DFT results

Within r2SCAN on HSE06 geometries, the N_i defect in β-silicon nitride (charge +2, spin 1/2, about Cs symmetry, nucleus: N with 3 Si at 1.67 to 1.73 Å, 3.67 Å from the atom with the most spin) is found to have a quadrupole coupling eQVzz/h of ¹⁴N of -2.07 MHz and a net spin on the atom (in its Voronoi cell) of 0.025 electrons.